Relaxed structures from a DFT study of Li on Ga's site next to interstitial H in Ga2O3 (C2/m)

They can include metastable forms and reference structures, such as a clean host or a free molecule. Learned potentials proposed many of the starting structures, and made any amorphous part.

A periodic cell (Ga67HLiO102, net moment 1 μB), relaxed in HSE06:
171
Lattice="-3.3507 -4.5598 -11.2842 -1.3888 -12.1593 5.641 -10.8679 6.0797 -5.6454" pbc="T T T"
Ga -13.512 1.528 -15.256
O -13.071 -4.556 -13.491
O -13.078 -1.508 -13.485
O -13.103 1.549 -13.472
Ga -10.183 -3.04 -12.96
Ga -10.175 -0.007 -12.949
O -9.188 -4.565 -12.669
O -9.188 -1.526 -12.656
Ga -13.404 -6.077 -12.339
Ga -13.407 -3.035 -12.333
Ga -13.408 0.012 -12.332
O -11.51 -6.083 -11.665
O -5.392 -4.572 -11.657
O -11.518 -3.042 -11.652
O -11.517 -0.006 -11.653
O -13.562 -7.598 -10.936
O -7.445 -6.079 -10.942
O -13.57 -4.564 -10.922
O -7.442 -3.043 -10.913
O -13.572 -1.52 -10.923
Ga -11.674 -10.642 -10.242
Ga -11.678 -7.599 -10.248
Ga -5.54 -6.073 -10.242
Ga -11.684 -4.558 -10.248
Ga -5.556 -3.034 -10.232
Ga -11.686 -1.516 -10.245
Ga -11.67 1.529 -10.241
O -9.756 -7.607 -9.957
O -3.635 -6.072 -9.906
O -9.77 -4.562 -9.928
O -9.775 -1.515 -9.917
O -9.769 1.522 -9.906
Ga -8.784 -9.129 -9.621
Ga -8.788 -6.082 -9.635
Ga -8.796 -3.037 -9.625
Ga -8.781 0.002 -9.629
O -12.032 -12.153 -9.08
O -12 -9.121 -9.09
O -5.89 -7.593 -9.089
O -12.008 -6.082 -9.094
O -5.884 -4.555 -9.073
O -12.023 -3.039 -9.087
O -5.879 -1.534 -9.056
O -12.027 0.008 -9.084
O -12.038 3.055 -9.053
O -8.312 -12.162 -7.851
O -8.325 -9.119 -7.851
O -8.334 -6.087 -7.862
O -8.344 -3.044 -7.854
O -8.323 -0.001 -7.857
Ga -5.444 -13.67 -7.301
Ga -5.438 -10.636 -7.304
Ga -11.548 -9.132 -7.313
Ga -5.439 -7.598 -7.309
Ga -11.574 -6.082 -7.312
Ga -5.458 -4.567 -7.293
Ga -11.581 -3.041 -7.308
Ga -5.455 -1.514 -7.267
Ga -11.571 -0.001 -7.311
Ga -11.516 3.031 -7.294
O -4.45 -12.155 -7.02
O -10.562 -10.654 -7.021
O -4.452 -9.116 -7.018
O -10.577 -7.601 -7.031
O -4.459 -6.076 -7.006
O -10.589 -4.56 -7.029
O -10.59 -1.521 -7.023
O -10.563 1.505 -7.011
O -10.563 4.567 -6.997
O -4.505 -3.049 -6.833
Ga -8.663 -13.678 -6.706
Ga -8.657 -10.644 -6.692
Ga -8.671 -7.602 -6.689
Ga -8.693 -4.571 -6.708
Ga -2.517 -2.992 -6.655
Ga -8.684 -1.512 -6.705
Ga -8.651 1.523 -6.696
O -6.782 -13.687 -5.999
O -6.781 -10.637 -6.007
O -12.867 -9.161 -6.005
O -6.781 -7.597 -6.01
O -12.884 -6.05 -6
O -6.817 -4.575 -6.017
O -6.826 -1.55 -6.015
O -6.799 1.554 -6.027
O -2.636 -1.526 -5.361
O -8.823 -12.167 -5.278
O -8.833 -9.117 -5.284
O -8.844 -6.087 -5.283
O -2.684 -4.568 -5.269
O -8.886 -3.057 -5.293
O -8.824 0.001 -5.285
O -8.832 3.057 -5.286
Ga -6.945 -12.163 -4.58
Ga -6.944 -9.124 -4.596
Ga -13.104 -7.597 -4.628
Ga -6.944 -6.083 -4.606
Ga -7.048 -3.037 -4.632
Ga -6.928 0.009 -4.581
Ga -6.944 3.036 -4.593
O -5.057 -3.083 -4.395
O -5.041 -15.203 -4.26
O -5.034 -12.16 -4.294
O -5.031 -9.131 -4.271
O -11.182 -7.6 -4.276
O -5.024 -6.084 -4.269
O -11.189 -4.567 -4.258
O -11.168 -1.504 -4.277
O -5.113 0.027 -4.309
O -11.152 1.527 -4.275
Li -4.106 -1.446 -4.186
Ga -4.046 -13.679 -4.003
Ga -4.041 -10.651 -3.968
Ga -10.179 -9.109 -3.991
Ga -4.046 -7.614 -3.979
Ga -10.191 -6.083 -3.989
Ga -3.996 -4.59 -3.981
Ga -10.216 -3.04 -3.98
Ga -10.159 0.006 -3.987
Ga -10.16 3.046 -3.98
O -7.27 -4.554 -3.451
O -7.287 -10.638 -3.436
O -7.277 -7.597 -3.442
O -7.322 -1.546 -3.45
O -7.352 1.54 -3.428
H -2.698 -1.526 -2.576
O -3.578 -13.688 -2.247
O -3.59 -10.661 -2.194
O -9.727 -9.109 -2.216
O -3.588 -7.611 -2.204
O -9.721 -6.073 -2.213
O -3.601 -4.553 -2.208
O -9.72 -3.037 -2.217
O -3.6 -1.531 -2.237
O -3.594 1.517 -2.209
Ga -6.828 -10.639 -1.656
Ga -6.822 -7.599 -1.665
Ga -6.818 -4.556 -1.674
Ga -6.83 -1.517 -1.692
O -5.805 -3.03 -1.46
O -5.845 -12.162 -1.404
O -5.838 -9.118 -1.373
O -5.835 -6.075 -1.379
O -11.959 -4.541 -1.359
Ga -10.043 -4.552 -1.053
Ga -3.936 -12.2 -1.016
Ga -3.93 -9.144 -1.038
Ga -10.041 -7.594 -1.047
Ga -3.928 -6.099 -1.047
Ga -3.929 -3.068 -1.005
Ga -3.943 0.039 -1.03
O -2.045 -9.111 -0.359
O -8.164 -7.585 -0.368
O -2.045 -6.066 -0.369
O -8.154 -4.551 -0.379
O -2.03 -3.03 -0.378
O -4.099 -10.638 0.375
O -4.092 -7.595 0.363
O -10.213 -6.064 0.365
O -4.089 -4.554 0.361
Ga -2.21 -7.602 1.047
Ga -2.234 -10.653 1.056
Ga -2.191 -4.563 1.05
O -6.431 -9.124 1.381
O -6.412 -6.089 1.367
Ga -5.489 -10.704 1.649
Ga -5.434 -7.62 1.661
O -2.573 -12.184 2.241
O -2.541 -9.119 2.21
O -2.546 -6.074 2.203
Ga -2.05 -12.143 3.999

A periodic cell (Ga67HLiO102, charge +2, net moment 1 μB), relaxed in HSE06:
171
Lattice="-3.3507 -4.5598 -11.2842 -1.3888 -12.1593 5.641 -10.8679 6.0797 -5.6454" pbc="T T T"
O -14.295 -0.041 -16.161
Ga -13.411 1.589 -15.331
O -13.144 1.496 -13.556
O -13.073 -4.556 -13.5
O -13.109 -1.487 -13.535
Ga -10.181 -3.043 -12.946
Ga -10.163 0 -12.947
O -9.194 -4.559 -12.664
O -9.185 -1.525 -12.672
Ga -13.408 -6.073 -12.333
Ga -13.416 -3.04 -12.338
Ga -13.405 0.001 -12.321
O -11.539 -3.021 -11.668
O -11.529 0.017 -11.672
O -11.524 -6.074 -11.648
O -5.501 -4.584 -11.571
O -13.538 -7.597 -10.915
O -7.549 -6.112 -10.922
O -13.578 -4.558 -10.927
O -7.485 -3.013 -10.922
O -13.571 -1.51 -10.943
Ga -5.735 -6.037 -10.297
Ga -5.581 -3.081 -10.288
Ga -11.6 -10.637 -10.207
Ga -11.68 -7.592 -10.219
Ga -11.708 -4.552 -10.241
Ga -11.691 -1.513 -10.246
Ga -11.672 1.524 -10.23
O -9.793 -7.62 -9.895
O -9.81 -4.541 -9.907
O -9.793 -1.5 -9.92
O -9.771 1.529 -9.917
Ga -8.759 -9.111 -9.613
Ga -8.865 -6.075 -9.605
Ga -8.816 -3.024 -9.627
Ga -8.784 0.006 -9.637
O -12 -12.162 -9.086
O -12.026 -9.129 -9.07
O -5.769 -7.536 -9.106
O -12.025 -6.075 -9.067
O -5.771 -4.582 -9.057
O -12.041 -3.029 -9.087
O -5.842 -1.561 -9.102
O -12.03 0.016 -9.086
O -11.954 3.087 -9.026
O -8.331 -3.045 -7.859
O -8.326 0.004 -7.862
O -8.3 -12.166 -7.839
O -8.305 -9.109 -7.839
O -8.338 -6.078 -7.85
Ga -5.483 -13.65 -7.301
Ga -5.436 -10.63 -7.295
Ga -11.549 -9.122 -7.3
Ga -5.428 -7.585 -7.297
Ga -11.565 -6.079 -7.296
Ga -5.425 -4.559 -7.265
Ga -11.56 -3.037 -7.321
Ga -5.446 -1.526 -7.314
Ga -11.556 -0.002 -7.313
Ga -11.623 3.008 -7.244
O -4.455 -12.158 -7.014
O -10.564 -10.64 -7.015
O -4.449 -9.109 -7.019
O -10.583 -7.599 -6.986
O -4.429 -6.075 -7.016
O -10.588 -4.558 -6.984
O -4.44 -3.034 -7.016
O -10.573 -1.519 -7.024
O -10.58 1.53 -6.999
Ga -8.675 -13.686 -6.692
Ga -8.653 -10.641 -6.687
Ga -8.664 -7.598 -6.681
Ga -8.67 -4.559 -6.693
Ga -2.55 -3.042 -6.684
Ga -8.663 -1.524 -6.704
Ga -8.648 1.508 -6.702
O -10.649 4.501 -6.307
O -6.795 -13.689 -6.012
O -6.776 -10.635 -5.997
O -12.914 -9.129 -6.009
O -6.776 -7.591 -6.007
O -12.9 -6.091 -5.978
O -6.788 -4.568 -6.001
O -6.787 -1.531 -6.018
O -6.761 1.516 -6.024
O -8.826 -12.158 -5.28
O -8.832 -9.11 -5.269
O -8.838 -6.085 -5.267
O -2.69 -4.537 -5.283
O -8.841 -3.052 -5.282
O -2.697 -1.518 -5.253
O -8.83 0 -5.291
O -8.731 3.013 -5.278
Ga -6.948 -12.168 -4.591
Ga -6.94 -9.125 -4.593
Ga -13.061 -7.62 -4.635
Ga -6.943 -6.088 -4.595
Ga -6.965 -3.053 -4.594
Ga -6.955 -0.009 -4.607
Ga -6.881 3.023 -4.581
O -4.955 -15.195 -4.494
O -5.03 -12.153 -4.275
O -5.028 -9.116 -4.264
O -5.028 -6.084 -4.276
O -5.052 -3.066 -4.284
O -11.161 -1.536 -4.277
O -5.048 -0.004 -4.292
O -11.138 1.51 -4.303
O -11.188 -7.586 -4.22
O -11.188 -4.574 -4.191
Ga -4.029 -13.651 -3.99
Ga -4.043 -10.634 -3.972
Ga -10.182 -9.109 -3.99
Ga -4.035 -7.6 -3.983
Ga -10.169 -6.085 -3.975
Ga -4.043 -4.569 -3.984
Ga -10.173 -3.051 -3.986
Ga -4.098 -1.54 -3.999
Ga -10.169 -0.029 -3.991
Ga -10.05 2.932 -4.017
O -7.288 -10.643 -3.433
O -7.283 -7.605 -3.427
O -7.306 -4.578 -3.431
O -7.295 -1.527 -3.445
O -7.281 1.516 -3.441
O -3.596 -13.7 -2.212
O -3.569 -10.655 -2.198
O -9.824 -9.072 -2.186
O -3.566 -7.599 -2.21
O -9.825 -6.099 -2.169
O -3.57 -4.549 -2.215
O -9.728 -3.05 -2.205
O -3.583 -1.504 -2.235
O -3.565 1.501 -2.233
Ga -6.804 -10.651 -1.668
Ga -6.749 -7.608 -1.675
Ga -6.791 -4.568 -1.675
Ga -6.841 -1.513 -1.668
O -5.83 -12.176 -1.379
O -5.8 -9.141 -1.371
O -5.796 -6.076 -1.375
O -5.844 -3.032 -1.395
O -11.946 -4.526 -1.221
Ga -3.901 -9.12 -1.059
Ga -3.894 -6.075 -1.05
Ga -3.961 -3.039 -1.071
Ga -3.933 -12.167 -1.044
Ga -9.908 -7.598 -0.989
Ga -9.95 -4.543 -1.024
Ga -3.94 0.011 -1.046
O -2.027 -9.129 -0.363
O -8.086 -7.601 -0.367
O -2.025 -6.069 -0.363
O -8.119 -4.566 -0.364
O -2.099 -3.032 -0.359
O -4.074 -10.671 0.385
O -4.06 -7.608 0.363
O -10.111 -6.075 0.36
O -4.08 -4.552 0.37
Ga -2.191 -10.612 1.011
Ga -2.194 -7.587 1.05
Ga -2.201 -4.549 1.05
O -6.39 -9.107 1.366
O -6.373 -6.082 1.384
Ga -5.456 -10.644 1.645
Ga -5.385 -7.6 1.67
O -2.524 -9.132 2.21
O -2.529 -6.064 2.207
O -2.506 -12.171 2.286
H -3.427 -12.175 2.575
Li -2.094 -12.17 4.208

A periodic cell (Ga67HLiO102, charge +1, net moment 2 μB), relaxed in HSE06:
171
Lattice="-3.3507 -4.5598 -11.2842 -1.3888 -12.1593 5.641 -10.8679 6.0797 -5.6454" pbc="T T T"
Ga -13.494 1.52 -15.319
O -13.07 -4.561 -13.494
O -13.08 -1.509 -13.514
O -13.106 1.52 -13.535
Ga -10.173 -3.049 -12.944
Ga -10.17 -0.003 -12.948
O -9.176 -4.562 -12.66
O -9.188 -1.525 -12.671
Ga -13.405 -6.075 -12.329
Ga -13.407 -3.036 -12.342
Ga -13.405 0 -12.345
O -11.523 -3.036 -11.657
O -11.525 0.011 -11.665
O -11.511 -6.076 -11.649
O -5.473 -4.557 -11.572
O -13.531 -7.592 -10.914
O -7.478 -6.111 -10.927
O -13.569 -4.563 -10.924
O -7.484 -3.002 -10.926
O -13.567 -1.518 -10.935
Ga -5.576 -6.033 -10.279
Ga -5.58 -3.08 -10.279
Ga -11.637 -10.64 -10.215
Ga -11.66 -7.589 -10.224
Ga -11.686 -4.559 -10.244
Ga -11.691 -1.52 -10.245
Ga -11.68 1.509 -10.247
O -3.579 -6.084 -10.122
O -9.767 -7.606 -9.899
O -9.782 -4.557 -9.904
O -9.789 -1.505 -9.914
O -9.774 1.526 -9.917
Ga -8.761 -9.116 -9.619
Ga -8.794 -6.077 -9.618
Ga -8.806 -3.028 -9.623
Ga -8.785 0.005 -9.63
O -12.013 -12.16 -9.082
O -12.009 -9.119 -9.077
O -5.848 -7.565 -9.099
O -12.016 -6.076 -9.069
O -12.029 -3.04 -9.084
O -5.854 -1.55 -9.101
O -12.034 0.003 -9.087
O -12.007 3.05 -9.086
O -5.856 -4.558 -9.047
O -8.325 0 -7.855
O -8.313 -12.168 -7.846
O -8.318 -9.117 -7.841
O -8.34 -6.079 -7.84
O -8.34 -3.042 -7.849
Ga -5.483 -13.645 -7.3
Ga -5.435 -10.626 -7.3
Ga -11.549 -9.124 -7.308
Ga -5.438 -7.589 -7.312
Ga -11.56 -6.081 -7.299
Ga -5.435 -4.558 -7.277
Ga -11.561 -3.041 -7.316
Ga -5.449 -1.526 -7.316
Ga -11.562 -0.006 -7.314
Ga -11.609 3.009 -7.311
O -4.454 -12.154 -7.014
O -10.569 -10.644 -7.016
O -4.449 -9.108 -7.017
O -10.584 -7.601 -6.977
O -4.439 -6.077 -7.023
O -10.589 -4.56 -6.976
O -4.444 -3.034 -7.022
O -10.579 -1.523 -7.018
O -10.58 1.518 -7.026
O -10.556 4.52 -6.877
Ga -8.677 -13.689 -6.693
Ga -8.658 -10.645 -6.688
Ga -8.663 -7.601 -6.683
Ga -8.67 -4.561 -6.688
Ga -2.545 -3.049 -6.701
Ga -8.668 -1.522 -6.696
Ga -8.663 1.516 -6.695
O -6.798 -13.674 -6.014
O -6.777 -10.636 -6.003
O -12.909 -9.122 -6.021
O -6.776 -7.594 -6.007
O -12.9 -6.09 -5.985
O -6.788 -4.566 -5.995
O -6.788 -1.532 -6.014
O -6.777 1.516 -6.011
O -8.83 -12.153 -5.28
O -8.832 -9.112 -5.274
O -8.84 -6.085 -5.264
O -2.697 -4.55 -5.292
O -8.843 -3.052 -5.273
O -2.703 -1.512 -5.268
O -8.835 -0.003 -5.287
O -8.795 3.033 -5.28
Ga -6.944 -12.168 -4.595
Ga -6.938 -9.124 -4.596
Ga -13.064 -7.632 -4.646
Ga -6.941 -6.086 -4.593
Ga -6.961 -3.052 -4.592
Ga -6.958 -0.008 -4.603
Ga -6.93 3.028 -4.583
O -4.968 -15.192 -4.475
O -5.024 -12.16 -4.277
O -5.026 -9.122 -4.265
O -5.026 -6.084 -4.274
O -5.046 -3.064 -4.285
O -11.16 -1.526 -4.272
O -5.049 -0.006 -4.293
O -11.153 1.518 -4.289
O -11.189 -7.594 -4.193
O -11.191 -4.573 -4.189
Ga -4.024 -13.666 -3.993
Ga -4.039 -10.64 -3.976
Ga -10.171 -9.119 -3.983
Ga -4.036 -7.603 -3.985
Ga -10.168 -6.083 -3.966
Ga -4.036 -4.569 -3.985
Ga -10.178 -3.045 -3.977
Ga -4.09 -1.54 -4.002
Ga -10.174 -0.005 -3.985
Ga -10.155 3.027 -4.005
O -7.282 -10.645 -3.439
O -7.277 -7.604 -3.432
O -7.292 -4.573 -3.428
O -7.286 -1.528 -3.439
O -7.278 1.511 -3.437
O -3.598 -13.69 -2.214
O -3.578 -10.652 -2.197
O -9.727 -9.108 -2.204
O -3.574 -7.603 -2.209
O -9.75 -6.08 -2.182
O -3.573 -4.551 -2.213
O -9.731 -3.051 -2.198
O -3.564 -1.501 -2.242
O -3.568 1.5 -2.234
Ga -6.826 -10.646 -1.666
Ga -6.782 -7.606 -1.668
Ga -6.787 -4.563 -1.669
Ga -6.821 -1.515 -1.664
O -5.843 -12.169 -1.379
O -5.821 -9.136 -1.371
O -5.807 -6.083 -1.374
O -5.824 -3.032 -1.39
O -11.946 -4.517 -1.228
Ga -3.918 -9.12 -1.055
Ga -3.903 -6.075 -1.051
Ga -3.927 -3.027 -1.055
Ga -3.942 -12.167 -1.047
Ga -9.955 -7.605 -1.016
Ga -9.957 -4.554 -1.012
Ga -3.911 0 -1.026
O -2.033 -9.13 -0.362
O -8.118 -7.601 -0.363
O -2.031 -6.082 -0.365
O -8.117 -4.559 -0.359
O -2.054 -3.042 -0.377
O -4.087 -10.662 0.381
O -4.073 -7.614 0.365
O -10.156 -6.079 0.359
O -4.079 -4.561 0.362
Ga -2.197 -10.612 1.006
Ga -2.198 -7.585 1.049
Ga -2.2 -4.545 1.048
O -6.418 -9.108 1.364
O -6.392 -6.08 1.378
Ga -5.472 -10.637 1.646
Ga -5.41 -7.601 1.664
O -2.523 -9.131 2.21
O -2.538 -6.069 2.206
O -2.526 -12.165 2.253
H -3.443 -12.174 2.553
Li -2.097 -12.157 4.172

A periodic cell (Ga67HLiO102, net moment 1 μB), relaxed in HSE06:
171
Lattice="-3.3507 -4.5598 -11.2842 -1.3888 -12.1593 5.641 -10.8679 6.0797 -5.6454" pbc="T T T"
Ga -13.506 1.514 -15.308
O -13.073 -4.562 -13.493
O -13.063 -1.521 -13.498
O -13.082 1.534 -13.519
Ga -10.171 -3.05 -12.944
Ga -10.18 -0.002 -12.946
O -9.168 -4.56 -12.658
O -9.193 -1.522 -12.669
Ga -13.405 0.003 -12.355
Ga -13.406 -6.076 -12.328
Ga -13.406 -3.035 -12.339
O -11.506 -6.073 -11.652
O -11.517 -3.042 -11.651
O -11.527 0.008 -11.656
O -5.458 -4.554 -11.569
O -13.533 -7.584 -10.918
O -7.466 -6.109 -10.934
O -13.569 -4.562 -10.924
O -7.483 -2.998 -10.929
O -13.569 -1.523 -10.927
Ga -5.546 -6.039 -10.273
Ga -5.576 -3.088 -10.275
Ga -11.666 -10.647 -10.229
Ga -11.657 -7.589 -10.226
Ga -11.679 -4.558 -10.245
Ga -11.693 -1.515 -10.242
Ga -11.687 1.519 -10.228
O -9.761 -7.599 -9.905
O -3.638 -6.077 -9.885
O -9.773 -4.558 -9.903
O -9.788 -1.506 -9.913
O -9.774 1.526 -9.92
Ga -8.769 -9.118 -9.626
Ga -8.776 -6.077 -9.622
Ga -8.802 -3.027 -9.622
Ga -8.786 0.007 -9.626
O -12.027 -12.159 -9.077
O -12.006 -9.115 -9.081
O -5.892 -7.578 -9.095
O -12.016 -6.072 -9.073
O -12.025 -3.04 -9.084
O -5.858 -1.549 -9.104
O -12.038 0.002 -9.084
O -12.017 3.043 -9.082
O -5.904 -4.551 -9.042
O -8.323 -12.168 -7.851
O -8.318 -0.006 -7.854
O -8.327 -9.121 -7.847
O -8.342 -6.077 -7.84
O -8.35 -3.038 -7.844
Ga -5.486 -13.649 -7.307
Ga -5.436 -10.625 -7.31
Ga -11.554 -9.122 -7.309
Ga -5.441 -7.588 -7.321
Ga -11.562 -6.077 -7.299
Ga -5.436 -4.56 -7.286
Ga -11.566 -3.031 -7.314
Ga -5.449 -1.528 -7.319
Ga -11.566 0.02 -7.311
Ga -11.511 3.104 -7.299
O -4.458 -12.155 -7.02
O -10.575 -10.644 -7.017
O -4.451 -9.108 -7.018
O -10.58 -7.598 -7.006
O -4.448 -6.079 -6.995
O -10.594 -4.553 -6.977
O -4.441 -3.036 -7.029
O -10.588 -1.511 -7.017
O -10.569 1.524 -7.031
O -10.497 4.533 -6.982
Ga -8.68 -13.689 -6.693
Ga -8.664 -10.643 -6.689
Ga -8.666 -7.601 -6.686
Ga -8.672 -4.56 -6.686
Ga -2.538 -3.046 -6.698
Ga -8.676 -1.517 -6.692
Ga -8.666 1.523 -6.699
O -6.799 -13.671 -6.02
O -6.778 -10.639 -6.012
O -12.908 -9.116 -6.021
O -6.78 -7.596 -6.012
O -12.905 -6.08 -5.992
O -6.788 -4.561 -5.998
O -6.786 -1.536 -6.015
O -6.778 1.503 -6.005
O -8.833 -12.154 -5.281
O -8.832 -9.117 -5.282
O -8.84 -6.076 -5.27
O -2.7 -4.552 -5.29
O -8.845 -3.049 -5.271
O -2.701 -1.508 -5.273
O -8.835 -0.015 -5.282
O -8.811 3.005 -5.264
Ga -6.942 -12.172 -4.602
Ga -6.943 -9.124 -4.601
Ga -13.056 -7.638 -4.619
Ga -6.946 -6.083 -4.596
Ga -6.956 -3.048 -4.597
Ga -6.958 -0.005 -4.603
Ga -6.96 3.037 -4.595
O -4.978 -15.19 -4.456
O -5.023 -12.163 -4.283
O -5.03 -9.123 -4.271
O -11.163 -7.594 -4.266
O -5.032 -6.084 -4.269
O -5.04 -3.059 -4.291
O -11.165 -1.525 -4.271
O -5.047 -0.007 -4.294
O -11.161 1.518 -4.277
O -11.195 -4.57 -4.19
Ga -4.024 -13.672 -3.995
Ga -4.043 -10.641 -3.98
Ga -10.167 -9.119 -3.974
Ga -4.044 -7.603 -3.985
Ga -10.169 -6.082 -3.958
Ga -4.038 -4.569 -3.988
Ga -10.181 -3.044 -3.976
Ga -4.081 -1.536 -4.004
Ga -10.177 -0.001 -3.985
Ga -10.172 3.039 -3.994
O -7.272 -10.651 -3.449
O -7.279 -7.604 -3.443
O -7.279 -4.563 -3.433
O -7.278 -1.526 -3.437
O -7.272 1.509 -3.434
O -3.598 -13.684 -2.216
O -3.592 -10.646 -2.199
O -9.647 -9.14 -2.222
O -3.585 -7.605 -2.208
O -9.677 -6.054 -2.2
O -3.591 -4.561 -2.214
O -9.73 -3.046 -2.199
O -3.559 -1.495 -2.246
O -3.572 1.504 -2.238
Ga -6.839 -10.646 -1.67
Ga -6.84 -7.605 -1.663
Ga -6.784 -4.559 -1.67
Ga -6.808 -1.517 -1.661
O -5.848 -12.167 -1.383
O -5.847 -9.127 -1.375
O -5.831 -6.095 -1.373
O -5.81 -3.032 -1.392
O -11.942 -4.517 -1.255
Ga -3.941 -9.117 -1.055
Ga -10.071 -7.609 -1.069
Ga -3.921 -6.078 -1.052
Ga -3.897 -3.027 -1.061
Ga -3.942 -12.166 -1.047
Ga -9.951 -4.562 -1.018
Ga -3.896 -0.002 -1.022
O -2.043 -9.125 -0.366
O -8.175 -7.6 -0.365
O -2.04 -6.084 -0.367
O -8.113 -4.543 -0.357
O -2.033 -3.042 -0.38
O -4.101 -10.65 0.374
O -4.086 -7.613 0.364
O -10.174 -6.05 0.365
O -4.087 -4.569 0.354
Ga -2.203 -10.611 1
Ga -2.203 -7.581 1.042
Ga -2.202 -4.536 1.033
O -6.436 -9.104 1.361
O -6.41 -6.079 1.373
Ga -5.483 -10.631 1.644
Ga -5.428 -7.599 1.66
O -2.532 -12.148 2.232
O -2.53 -9.126 2.203
O -2.544 -6.068 2.2
H -3.434 -12.153 2.571
Li -2.026 -12.233 4.182

A periodic cell (Ga67HLiO102, charge -1), relaxed in HSE06:
171
Lattice="-3.3507 -4.5598 -11.2842 -1.3888 -12.1593 5.641 -10.8679 6.0797 -5.6454" pbc="T T T"
Ga -13.51 -1.511 -15.257
Ga -13.514 1.529 -15.248
O -13.078 -4.548 -13.484
O -13.077 -1.504 -13.479
O -13.064 1.538 -13.476
Ga -10.179 -3.045 -12.963
Ga -10.182 -0.009 -12.948
O -9.184 -4.567 -12.666
O -9.188 -1.527 -12.659
Ga -13.397 -6.076 -12.335
Ga -13.408 -3.029 -12.326
Ga -13.412 0.024 -12.317
O -11.507 -6.078 -11.66
O -5.388 -4.569 -11.659
O -11.514 -3.042 -11.652
O -11.518 -0.011 -11.647
O -13.559 -7.596 -10.933
O -7.445 -6.084 -10.942
O -13.567 -4.56 -10.917
O -7.438 -3.041 -10.92
O -13.57 -1.523 -10.916
Ga -11.674 -10.644 -10.243
Ga -11.675 -7.6 -10.247
Ga -5.547 -6.077 -10.244
Ga -11.676 -4.56 -10.25
Ga -5.551 -3.034 -10.224
Ga -11.681 -1.517 -10.244
Ga -11.702 1.531 -10.233
O -9.761 -7.61 -9.928
O -3.637 -6.071 -9.903
O -9.762 -4.561 -9.928
O -9.768 -1.519 -9.921
O -9.784 1.522 -9.906
Ga -8.783 -9.132 -9.622
Ga -8.783 -6.086 -9.635
Ga -8.786 -3.038 -9.626
Ga -8.788 0.006 -9.63
O -12.023 -12.159 -9.083
O -12.001 -9.124 -9.089
O -5.888 -7.597 -9.085
O -11.998 -6.079 -9.09
O -5.897 -4.564 -9.086
O -12.009 -3.041 -9.084
O -5.894 -1.519 -9.074
O -12.012 -0.001 -9.077
O -12.043 3.063 -9.049
O -8.314 -12.161 -7.853
O -8.337 -6.094 -7.861
O -8.328 -3.046 -7.859
O -8.329 0.001 -7.86
O -8.326 -9.126 -7.849
Ga -5.436 -13.67 -7.303
Ga -5.433 -10.635 -7.301
Ga -11.565 -9.134 -7.309
Ga -5.44 -7.593 -7.304
Ga -11.561 -6.081 -7.31
Ga -5.445 -4.555 -7.3
Ga -11.561 -3.044 -7.306
Ga -5.44 -1.518 -7.281
Ga -11.557 -0.008 -7.306
Ga -11.525 3.03 -7.29
O -4.448 -3.041 -7.059
O -4.446 -12.154 -7.015
O -10.571 -10.654 -7.023
O -4.453 -9.113 -7.012
O -10.582 -7.609 -7.026
O -4.454 -6.076 -7.014
O -10.569 -4.561 -7.025
O -10.57 -1.525 -7.017
O -10.564 1.507 -7.008
O -10.568 4.563 -6.993
Ga -8.66 -13.68 -6.709
Ga -8.664 -10.645 -6.69
Ga -8.673 -7.604 -6.689
Ga -8.663 -4.566 -6.696
Ga -2.544 -2.996 -6.657
Ga -8.654 -1.523 -6.692
Ga -8.65 1.519 -6.695
O -6.78 -13.682 -6.008
O -6.779 -10.639 -6.008
O -12.876 -9.159 -5.997
O -6.783 -7.612 -6.01
O -12.872 -6.043 -5.998
O -6.805 -4.606 -6.032
O -6.806 -1.522 -6.028
O -6.796 1.563 -6.031
O -2.643 -1.52 -5.366
O -8.83 -12.16 -5.284
O -8.839 -9.125 -5.282
O -8.846 -6.103 -5.287
O -2.705 -4.567 -5.264
O -8.828 -3.055 -5.29
O -8.821 0.012 -5.289
O -8.833 3.058 -5.282
Ga -6.944 -12.16 -4.586
Ga -6.942 -9.122 -4.596
Ga -13.111 -7.598 -4.634
Ga -6.944 -6.078 -4.599
Ga -6.929 -3.043 -4.58
Ga -6.924 -0.005 -4.579
Ga -6.937 3.031 -4.596
O -5.029 -15.2 -4.292
O -5.03 -12.157 -4.291
O -5.027 -9.122 -4.267
O -11.185 -7.596 -4.274
O -5.038 -6.081 -4.259
O -11.164 -4.556 -4.259
O -5.115 -3.075 -4.308
O -11.144 -1.514 -4.273
O -5.112 0.026 -4.308
O -11.147 1.526 -4.27
Li -4.185 -1.526 -4.208
Ga -4.041 -13.677 -3.994
Ga -4.04 -10.643 -3.964
Ga -10.19 -9.111 -3.992
Ga -4.048 -7.59 -3.976
Ga -10.183 -6.083 -3.987
Ga -4.097 -4.496 -3.992
Ga -10.157 -3.041 -3.986
Ga -10.148 0.005 -3.983
O -7.283 -10.636 -3.438
O -7.286 -7.606 -3.439
O -7.351 -4.588 -3.432
O -7.376 -1.522 -3.435
O -7.35 1.541 -3.43
H -2.716 -1.531 -2.607
O -3.54 -13.68 -2.25
O -3.582 -10.657 -2.193
O -9.735 -9.111 -2.217
O -3.58 -7.614 -2.203
O -9.733 -6.082 -2.206
O -3.591 -4.566 -2.207
O -9.718 -3.037 -2.207
O -3.599 -1.526 -2.221
O -3.589 1.516 -2.211
Ga -6.823 -10.64 -1.657
Ga -6.82 -7.6 -1.667
Ga -6.823 -4.562 -1.683
Ga -6.824 -1.523 -1.7
O -5.833 -12.158 -1.416
O -5.833 -9.118 -1.373
O -5.833 -6.079 -1.373
O -11.954 -4.542 -1.369
O -5.833 -3.038 -1.382
Ga -3.918 -6.092 -1.061
Ga -10.04 -4.555 -1.051
Ga -3.929 -12.202 -1.017
Ga -3.923 -9.142 -1.035
Ga -10.045 -7.599 -1.042
Ga -3.937 -3.082 -1.029
Ga -3.937 0.033 -1.033
O -2.03 -9.111 -0.36
O -8.163 -7.589 -0.37
O -2.031 -6.076 -0.363
O -8.157 -4.56 -0.372
O -2.032 -3.036 -0.372
O -4.087 -10.634 0.375
O -4.081 -7.598 0.362
O -10.215 -6.07 0.368
O -4.083 -4.563 0.369
Ga -2.19 -7.603 1.044
Ga -2.214 -10.649 1.054
Ga -2.189 -4.563 1.05
O -6.421 -9.13 1.379
O -6.41 -6.094 1.368
Ga -5.478 -10.715 1.645
Ga -5.427 -7.623 1.655
O -2.561 -12.178 2.236
O -2.531 -9.117 2.207
O -2.532 -6.08 2.205
Ga -2.049 -12.144 3.997
